First-principles data

We ran PBE+D3(BJ) on a sheet of Sb2OTe2 (C2/m) (2 layers) and found that its average nearest-neighbour interatomic distance is 2.509 Å, its thickness between the outermost atoms is 9.968 Å and its mean spacing of neighbouring layers is 5.717 Å.